{"formula": "Bi2CdGeO6", "sg": "Pc", "xc": "r2SCANh", "computed minimum direct band gap [eV]": 2.96, "bandgap calculated with spin–orbit coupling (SOC) [eV]": 2.81, "crystallographic density Dx [g/cm3]": 7.75, "ΔE vs. competing phases [meV/atom]": 45}
{"formula": "Be8PbGe7P16", "sg": "P-4", "xc": "DFT (r2SCAN)", "total magnetic moment per atom [μB/atom]": 0.00}
{"formula": "SrCaFeAlO5", "sg": "P2_12_12_1", "xc": "hybrid DFT (HSE06)", "computed electronic band gap [eV]": 3.22}
{"formula": "CsAsO3", "sg": "P2_1/c", "xc": "hybrid DFT (HSE06)", "computed electronic band gap [eV]": 5.58}